According to DFT-r2SCAN, Ba2VH6 (Fm-3m) has a magnitude of CQ(V) of 0.037 MHz, a highest NQR transition frequency for V of 0.008 MHz, an electric field gradient (EFG) Vzz at hydrogen nuclei of 0.42 ×10²¹ V/m², an asymmetry parameter η of the H EFG tensor of 0.00, a magnitude of CQ(H) of 0.029 MHz and a highest NQR transition frequency for H of 0.022 MHz. According to r²SCAN+rVV10, Y6InGe2Se3 (C2/m) has a magnitude of CQ(Ge) of 16.2 MHz and a highest NQR transition frequency for Ge of 2.69 MHz. At the DFT-r2SCAN level, ZnO (I4/m) shows a magnitude of CQ(O) of 1.50 MHz and a highest NQR transition frequency for O of 0.420 MHz. At the DFT-r2SCAN level, SrCuSn4 (P21/m) shows a magnitude of CQ(Cu) of 2.51 MHz and a highest NQR transition frequency for Cu of 1.41 MHz. According to r²SCAN+U, RbCuPuCl5 (C2/c) has a magnitude of CQ(Cu) of 4.50 MHz and a highest NQR transition frequency for Cu of 2.32 MHz. At the DFT-r2SCAN level, Ca2Mg3Zn3Ge3 (P-62m) shows a magnitude of CQ(Mg) of 6.21 MHz, a highest NQR transition frequency for Mg of 1.86 MHz, an electric field gradient (EFG) Vzz at zinc nuclei of 2.95 ×10²¹ V/m², an asymmetry parameter η of the Zn EFG tensor of 0.29, a magnitude of CQ(Zn) of 8.70 MHz and a highest NQR transition frequency for Zn of 2.57 MHz. According to DFT-r2SCAN, NiPdTe3 (Cmc21) has a magnitude of CQ(Pd) of 48.4 MHz and a highest NQR transition frequency for Pd of 13.4 MHz. At the DFT-r2SCAN level, HfMn4In (F-43m) shows a magnitude of CQ(Mn) of 36.4 MHz, a highest NQR transition frequency for Mn of 10.3 MHz, an electric field gradient (EFG) Vzz at indium nuclei of -1.15 ×10²¹ V/m², an asymmetry parameter η of the In EFG tensor of 0.00, a magnitude of CQ(In) of 21.5 MHz and a highest NQR transition frequency for In of 3.58 MHz.